DFT results

| formula | space group | case | method | remark | result |
|---|---|---|---|---|---|
| HfO$_{2}$ | Pca2$_{1}$, #29 | $\mathrm{F_{O}}$-$\mathrm{Al_{Hf}}$ pair, charge -1, spin 1/2, on the O site with 3 Hf at a mean 2.10 Å, about C1 symmetry, nucleus: Hf with 7 O at 2.05 to 2.28 Å, 3.24 Å from the atom with the most spin | HSE06 hybrid DFT | hardly checked against measurements for such a metal; this charge is never the stable one; the electron may be partly the host's own; the orbital term is left out, and may be large; the isotropic part lacks core polarization | smallest-magnitude principal value of the ¹⁷⁷Hf hyperfine tensor -7.11 MHz; intermediate-magnitude principal value of the ¹⁷⁷Hf hyperfine tensor -10.9 MHz; ¹⁷⁷Hf A-tensor eigenvalue of largest magnitude 14.8 MHz |
| α-quartz SiO$_{2}$ | P3$_{2}$21, #154 | $\mathrm{Zr_{Si}}$-$\mathrm{S_{O}}$ pair, charge -1, spin 1/2, about C1 symmetry, nucleus: Si with 4 O at 1.60 to 1.62 Å, 5.05 Å from the atom with the most spin | r²SCAN on HSE06 geometries | - | atomic spin population (Voronoi partitioning) 0.003 electrons |
| HCHO* dissociation into HCO* + H* on the Mo(110) surface at an acac coverage of 2.3 nm⁻² | - | 1.75 nm² cell, acac: acetylacetonate | r²SCAN+rVV10//rev-vdW-DF2 | the same calculation in rev-vdW-DF2 missed its lab check on clean surfaces' barriers; the layer has a lower arrangement that the search missed; any barrier to entering the layer is left out | energy of the activated complex relative to the reactant in the gas phase -1.93 eV |
| corundum (Al$_{2}$O$_{3}$) | - | $\mathrm{O_{i}}$-$\mathrm{Hf_{Al}}$ pair, charge +2, spin 1/2, about C1 symmetry, nucleus: O with 1 O at 1.35 Å and 3 Al at 1.90 to 2.14 Å, 1.35 Å from the atom with the most spin | DD-PBE0 on HSE06 geometries | - | ¹⁷O Fermi contact term -16.6 MHz; ¹⁷O anisotropic HFCC A$_{aniso}$ (A∥ = A$_{iso}$ + 2A_aniso) -29.7 MHz; e²qQ/h for ¹⁷O -16.7 MHz; atomic spin population (Voronoi partitioning) 0.135 electrons |